[transition-state theory on rev-vdW-DF2] Cu monomer on bare RuAl(110) (remark: the same calculation in r2SCAN+rVV10 missed its lab check on barriers): hopping rate per path in the easiest direction at 25 °C = 890000 s⁻¹, hopping rate per path in the easiest direction at 100 °C = 1.4e+07 s⁻¹, hopping rate per path in the easiest direction at 250 °C = 3.3e+08 s⁻¹, hopping rate per path in the easiest direction at 400 °C = 1.9e+09 s⁻¹
[r2SCAN+rVV10] one Pd atom on free-standing monolayer 1H-WSe2 with two Se vacancies, one in each face and as close as they can be, at the transition state for passing through: atom-to-midplane distance of the sheet = 1.21 Å, electrons lost by Pd according to Bader charge analysis = -0.46 e, Hirshfeld atomic spin moment, Pd = 0.00 μB, net spin magnetization = 0 μB, shortest Pd–W distance d_min = 2.48 Å, E_def of the sheet = 3.86 eV